Calculations on a surface Ru atom (bonded to 9 Ru, and to W of the adsorbate; level with the adsorbate-free surface's top heavy atom) beside the adsorbed product of the step W(CO)6 → W(CO)5* + CO* on uncovered (0001) face of ruthenium (adsorbed at an areal density of 0.99/nm²) with r²SCAN+rVV10 (remark: the product may have lower forms) yield a shortest Ru–Ru bond length of 2.58 Å, an upper end of the Ru–Ru bond-length range of 2.76 Å and a surface–adsorbate Ru–W bond length of 3.23 Å.